First-principles data

r²SCAN+D4 gives triclinic AsNF8 (P1) a formation energy of -1.6 eV/atom.